Formula, Space group, Case, Theory, Remark, Result, observed
cubic AlFe2V, "Fm-3m, no. 225", "zinc-for-iron substitution (Zn_Fe), 1 out of 16", DFT (PBEsol), -, "a 5.662 angstrom; doped-site bond distance d_avg, averaged over the 8 nearest neighbours 2.492 angstrom; ΔV_atom/V_atom 1.202 %", -
Fe2B, I4/mcm, "(101) surface, 4.8 Å film", DFT (PBE), doubtful: it includes the strain energy of another functional's geometry, γ_surf 2.63 J/m2, -
trigonal ZnHgSSe(11-20) slab, "P3m1, no. 156", slab thickness = 10.1 Å, rSCAN, -, CBM depth below vacuum 4.54 eV, -
L12 Fe3Pt(111) slab, -, slab thickness = 4.3 Å, DFT (PBEsol), -, work function φ 4.80 eV, -
cubic K2SbNbO6, "Fm-3m, no. 225", -, SevenNet-0 (machine-learned potential), -, volume 13.2 A^3/atom, -
hexagonal magnesium diboride(11-20) slab, -, slab thickness = 9.1 Å, vdW-DF-cx, -, work function φ 4.25 eV, -
rhombohedral BiAl4As2Sb(11-20) slab, "R3m, no. 160", slab thickness = 4.3 Å, PBE+D3, -, computed bandgap energy 1.69 eV, -
KRb2Bi, F-43m, -, DFT (r2SCAN), doubtful: the cell and its end members may not have kept one structure, enthalpy of mixing ΔH_mix from the Fm-3m end members Rb3Bi and K3Bi -8.647 meV/atom, -
rutile ruthenium dioxide(001) slab, -, slab thickness = 6.2 Å, DFT (r2SCAN), -, mean density of states in a window of roughly ±0.2 eV centred on EF 0.574 states/eV per atom, -
zinc blende Si0.5Ge0.5, "F-43m, no. 216", -, GFN1-xTB (tight binding), -, θD^el 382.4 K, -
Mg3S2Te, P3m1, "Zn substituting for Mg (next to 1 S and 3 Te), 1 in 12", HSE06@PBE, -, computed largest energy gap near the Fermi level 2.131 eV; computed highest occupied to lowest unoccupied eigenvalue gap 2.131 eV, -
trigonal Ti2HfN3(10-10) slab, "P-3m1, no. 164", slab thickness = 7.9 Å, DFT (LDA), -, computed bandgap energy 0.00 eV, -
boron nitride, -, "silicon-for-boron substitution (SiB) in a sheet, in-plane biaxial strain ε = +1.6%, substitution fraction 1/16", DFT (PBEsol), -, net spin magnetic moment per cell 1 μB; largest on-site spin moment 0.241 μB, -
zinc selenide, -, "slab model of the (110) surface, t ≈ 12 Å, outermost Se atoms replaced with S", HSE06@PBE, -, CBM depth below vacuum 3.70 eV, -
cubic zirconium silicate(110) slab, "F-43m, no. 216", slab thickness = 11.7 Å, PW91, -, computed bandgap energy 1.05 eV, bulk ZrSiO4 (amorphous): band gap 6.0 eV
monoclinic CdPbSTe, "Cm, no. 8", -, DFT (PBE), -, volume 27.7 A^3/atom, -